With DFT-PBEsol, we obtain for the (010) surface of CsHClF (space group Ima2) (6.9 Å film) an IP of 6.77 eV.